Simulation summary

We ran ωB97M-V//ωB97X-D3(BJ) on gaseous SeMeBr (name: bromo(methyl)selenium) (remark: not checked against measurements) and found that its vertical ionization energy is 8.71 eV, its adiabatic ionization energy is 8.63 eV, its vertical electron affinity is 0.29 eV, its adiabatic electron affinity is 1.59 eV and its anion vertical detachment energy is 2.87 eV.
When gaseous OSiMe3 (name: trimethylsiloxyl radical) is calculated with CCSD(T)//ωB97X-D3(BJ) (remark: not checked against measurements), the vertical ionization energy is 10.27 eV, the adiabatic ionization energy (the cation is rearranged) is 6.00 eV, the vertical electron affinity is 2.47 eV and the anion vertical detachment energy is 3.51 eV.
When gaseous SrBr (name: strontium monobromide) is calculated with CCSD(T)//ωB97X-D3(BJ) (remark: not checked against measurements), the vertical ionization energy is 5.64 eV, the adiabatic ionization energy is 5.63 eV, the vertical electron affinity is 1.22 eV, the adiabatic electron affinity is 1.30 eV and the anion vertical detachment energy is 1.29 eV.
When gaseous GaF(OH) (name: fluoro(hydroxo)gallium) is calculated with r2SCAN-D4//ωB97X-D3(BJ) (remark: not checked against measurements), the vertical ionization energy is 9.66 eV, the adiabatic ionization energy is 8.61 eV, the vertical electron affinity is 1.85 eV, the adiabatic electron affinity is 2.36 eV and the anion vertical detachment energy is 2.81 eV.
When gaseous COBr (name: bromooxocarbon) is calculated with r2SCAN-D4//ωB97X-D3(BJ) (remark: not checked against measurements), the vertical ionization energy is 10.36 eV, the vertical electron affinity is 2.05 eV, the adiabatic electron affinity (the anion is in loosely held pieces) is 3.16 eV and the anion vertical detachment energy (the anion is in loosely held pieces) is 3.46 eV.
When gaseous TiF4(py) (name: tetrafluoro(pyridine)titanium) is calculated with ωB97M-V//ωB97X-D3(BJ) (remark: not checked against measurements), the vertical ionization energy is 10.49 eV, the adiabatic ionization energy (the cation is in loosely held pieces) is 9.78 eV, the vertical electron affinity is 0.46 eV, the adiabatic electron affinity (the anion is in loosely held pieces) is 1.31 eV and the anion vertical detachment energy (the anion is in loosely held pieces) is 3.17 eV.
When gaseous Nb(SH)2 (name: bis(sulfanyl)niobium) is calculated with r2SCAN-D4//ωB97X-D3(BJ) (remark: not checked against measurements), the vertical ionization energy is 7.69 eV, the adiabatic ionization energy is 7.22 eV and the vertical electron affinity is 0.92 eV.
We ran r2SCAN-D4//ωB97X-D3(BJ) on gaseous MoH(CO) (name: carbonylhydridomolybdenum) (remark: not checked against measurements) and found that its vertical ionization energy is 8.21 eV, its adiabatic ionization energy is 7.20 eV and its vertical electron affinity is 0.83 eV.